{"formula": "C9GeSn2", "sg": "P3m1", "xc": "HSE06 hybrid DFT", "density of states N(E) averaged over approximately EF ± 0.4 eV [states/eV per atom]": 0.127}
{"formula": "Au2Ti", "sg": "I4/mmm", "xc": "r2SCAN meta-GGA", "density of states N(E) averaged over approximately EF ± 0.4 eV [states/eV per atom]": 0.508, "spin polarisation near the Fermi level [%]": 42.86, "maximum zone-centre phonon frequency ω_max of the modelled cell [cm⁻¹]": 243.4, "highest spin magnetic moment among all atomic sites [Bohr magnetons]": 0.473}
{"formula": "Bi4PdRh", "sg": "P2/m", "xc": "HSEsol", "density of states N(E) averaged over approximately EF ± 0.4 eV [states/eV per atom]": 0.224}
{"formula": "Al4C2MnRe3Y2", "sg": "Fmmm", "case": "using the Y2MnFe3Al4C2 cell parameters", "xc": "vdW-DF-cx", "density of states N(E) averaged over approximately EF ± 0.4 eV [states/eV per atom]": 0.519, "spin polarisation near the Fermi level [%]": -2.37, "highest spin magnetic moment among all atomic sites [Bohr magnetons]": 1.065}
{"formula": "Pd6Se3Te", "sg": "R3", "xc": "DFT (PBEsol)", "density of states N(E) averaged over approximately EF ± 0.4 eV [states/eV per atom]": 0.369, "Voigt–Reuss–Hill shear modulus [GPa]": 33.87, "Young's modulus E in the Hill approximation [GPa]": 91.62, "maximum zone-centre phonon frequency ω_max of the modelled cell [cm⁻¹]": 219.9, "ΔE_mix vs. R32 Pd3Te2 and R32 Pd3Se2 [meV atom⁻¹]": 2.719, "Voigt-Reuss-Hill Poisson ratio ν_VRH": 0.352}
{"formula": "MoN3NbZr", "sg": "P-3m1", "xc": "optB86b-vdW", "density of states N(E) averaged over approximately EF ± 0.4 eV [states/eV per atom]": 0.420}
{"formula": "CuO", "sg": "I41/a", "xc": "DFT (PBEsol)", "density of states N(E) averaged over approximately EF ± 0.4 eV [states/eV per atom]": 0.471}
{"formula": "Co3Ni5", "sg": "P2/m", "xc": "DFT-LDA", "density of states N(E) averaged over approximately EF ± 0.4 eV [states/eV per atom]": 1.293, "spin polarisation near the Fermi level [%]": -60.53, "highest spin magnetic moment among all atomic sites [Bohr magnetons]": 1.652}
{"formula": "MoTa2", "sg": "P4/mmm", "xc": "LDA (VWN)", "density of states N(E) averaged over approximately EF ± 0.4 eV [states/eV per atom]": 0.950}
{"formula": "Sc3WZn2", "sg": "P4/mmm", "xc": "HSE12s", "remark": "doubtful: it relaxed to a cell whose proportions differ from the given one's by over 8%", "density of states N(E) averaged over approximately EF ± 0.4 eV [states/eV per atom]": 0.732}
{"formula": "V3W2", "sg": "Fmmm", "xc": "HSE06 hybrid DFT", "density of states N(E) averaged over approximately EF ± 0.4 eV [states/eV per atom]": 0.829}
{"formula": "S6Sn3Te2Ti", "sg": "P3m1", "case": "under uniaxial strain of -3% in the [11-20] direction", "xc": "rVV10", "density of states N(E) averaged over approximately EF ± 0.4 eV [states/eV per atom]": 0.346, "strain energy [meV atom⁻¹]": 5.924, "uniaxial stress σ (positive in tension) [GPa]": -2.393}
{"formula": "Ge2HfTiV2", "sg": "I4mm", "xc": "r2SCAN meta-GGA", "density of states N(E) averaged over approximately EF ± 0.4 eV [states/eV per atom]": 0.542}
{"formula": "NbS2Se2W", "sg": "Cm", "xc": "HSE06 hybrid DFT", "density of states N(E) averaged over approximately EF ± 0.4 eV [states/eV per atom]": 0.332}
{"formula": "Hf3Pt2", "sg": "C2/m", "xc": "DFT (PBEsol)", "density of states N(E) averaged over approximately EF ± 0.4 eV [states/eV per atom]": 0.982}
{"formula": "PSn", "sg": "Cm", "xc": "r2SCAN+rVV10", "density of states N(E) averaged over approximately EF ± 0.4 eV [states/eV per atom]": 0.073}
{"formula": "Hf2TaVS4Se4", "sg": "C2/m", "xc": "r2SCAN+rVV10", "density of states N(E) averaged over approximately EF ± 0.4 eV [states/eV per atom]": 0.243, "spin polarisation near the Fermi level [%]": 71.92, "highest spin magnetic moment among all atomic sites [Bohr magnetons]": 1.796}
{"formula": "paramontroseite O2V", "case": "-1.2% equibiaxial strain in (010)", "xc": "optB86b-vdW+SOC", "density of states N(E) averaged over approximately EF ± 0.4 eV [states/eV per atom]": 0.528, "highest spin magnetic moment among all atomic sites [Bohr magnetons]": 1.019, "maximum absolute local orbital moment [Bohr magnetons]": 0.024}
{"formula": "AgPdSn", "sg": "Pmc21", "case": "on the lattice of AgInSn", "xc": "DFT (PBEsol)", "remark": "doubtful: a control may not isolate what it is meant to, or may not be quite as described", "density of states N(E) averaged over approximately EF ± 0.4 eV [states/eV per atom]": 0.467, "Drude plasma energy ħω_p averaged over directions [eV]": 5.064, "bulk resistivity × MFP, directional mean [10⁻¹⁶ Ω m²]": 13.46}
{"formula": "Au8BaCaSr2", "sg": "C2/m", "xc": "r2SCAN meta-GGA", "density of states N(E) averaged over approximately EF ± 0.4 eV [states/eV per atom]": 0.336, "maximum zone-centre phonon frequency ω_max of the modelled cell [cm⁻¹]": 156.2}
{"formula": "CdMgSc8Zr2", "sg": "I4/mmm", "case": "-0.8% equibiaxial strain in (110)", "xc": "SCAN+rVV10", "density of states N(E) averaged over approximately EF ± 0.4 eV [states/eV per atom]": 1.321}
{"formula": "Re2SSe6TeW2", "sg": "Pm", "xc": "r2SCAN+rVV10", "density of states N(E) averaged over approximately EF ± 0.4 eV [states/eV per atom]": 0.363, "maximum zone-centre phonon frequency ω_max of the modelled cell [cm⁻¹]": 388.1}
{"formula": "NbV2", "sg": "I41/amd", "xc": "r2SCAN+SOC", "density of states N(E) averaged over approximately EF ± 0.4 eV [states/eV per atom]": 1.305}
{"formula": "Hf2N6TaZr3", "sg": "R32", "xc": "AM05", "density of states N(E) averaged over approximately EF ± 0.4 eV [states/eV per atom]": 0.302}
{"formula": "NbRu6Si4W", "sg": "I4/mmm", "case": "under uniaxial strain of +0.5% in the [001] direction", "xc": "WC", "density of states N(E) averaged over approximately EF ± 0.4 eV [states/eV per atom]": 0.519}
{"formula": "BiFe2O8Sb", "sg": "Immm", "case": "under uniaxial strain of +2.4% in the [100] direction, other dimensions fixed", "xc": "DFT-LDA", "density of states N(E) averaged over approximately EF ± 0.4 eV [states/eV per atom]": 0.404, "highest spin magnetic moment among all atomic sites [Bohr magnetons]": 3.700}
{"formula": "Nb4VCrC2N4", "sg": "Cm", "case": "-3% biaxial strain in the (100) plane", "xc": "optB88-vdW", "density of states N(E) averaged over approximately EF ± 0.4 eV [states/eV per atom]": 0.362}
{"formula": "body-centered cubic V", "xc": "HSE06 hybrid DFT", "density of states N(E) averaged over approximately EF ± 0.4 eV [states/eV per atom]": 1.272}
{"formula": "Ga", "sg": "R-3m", "xc": "HSE06 hybrid DFT", "density of states N(E) averaged over approximately EF ± 0.4 eV [states/eV per atom]": 0.195}
{"formula": "GaIn5Rh4Ru2", "sg": "I4mm", "xc": "r2SCAN meta-GGA", "density of states N(E) averaged over approximately EF ± 0.4 eV [states/eV per atom]": 0.377}
{"formula": "Al2NbTa3V6", "sg": "R3m", "xc": "DFT (PBEsol)", "density of states N(E) averaged over approximately EF ± 0.4 eV [states/eV per atom]": 1.052, "Voigt–Reuss–Hill shear modulus [GPa]": 76.56, "Young's modulus E in the Hill approximation [GPa]": 202.7, "maximum zone-centre phonon frequency ω_max of the modelled cell [cm⁻¹]": 465.0, "ΔE_mix vs. R-3m Nb2V3Al and R-3m Ta2V3Al [meV atom⁻¹]": 0.143, "Voigt-Reuss-Hill Poisson ratio ν_VRH": 0.324}
{"formula": "La3Bi6SbAs2", "sg": "C2/m", "case": "+1% biaxial strain in the (010) plane, other dimensions held", "xc": "HISS+SOC", "density of states N(E) averaged over approximately EF ± 0.4 eV [states/eV per atom]": 0.509}